Within r2SCAN meta-GGA, a vacancy–hydrogen defect pair ($\mathrm{v_{O}}$–$\mathrm{H_{i}}$) in hafnium oxide (No. 29) (remark: the atom fills the vacancy) is found to have a metastable (1+/2+) charge transition level above the VBM of 0.25 eV, a metastable (0/1+) charge transition level above the VBM of 4.42 eV and a metastable acceptor ionization energy (1-/0) of 4.08 eV.
Within r2SCAN meta-GGA, Ga on Al's site next to interstitial H in alpha-Al2O3 (R-3c) is found to have a metastable (0/1+) charge transition level above the VBM of 5.14 eV and a metastable acceptor ionization energy (1-/0) of 3.79 eV.